Calculated properties

- BaMgZnP2 (#156): DFT-HSE06 calculated Eg (direct) 1.89 eV, crystal density 4.07 g/cm³, energy above the lowest-energy combination of other phases 16 meV atom⁻¹